{"compound": "amorphous indium-zinc oxide (1:1 In:Zn)", "system": "O atom (neighbours Zn at 1.94 Å (which has 4 O), In at 2.08 Å (6 O), In at 2.17 Å (6 O), In at 2.18 Å (5 O); 2.93 Å from the defect) at an O vacancy holding two H (charge 0; as two H on metals; the missing O was bonded to 4 In; nearest metals In at 2.1 Å, In at 2.1 Å, In at 2.3 Å, In at 2.5 Å and In at 3.5 Å)", "method": "DFT (r2SCAN)", "remark": "such values missed their lab check; a learned potential made the glass; includes a lasting rearrangement of the glass; the sign means little, as η is near 1", "¹⁷O quadrupolar coupling constant C_Q [MHz]": 1.86, "ηQ": 0.94}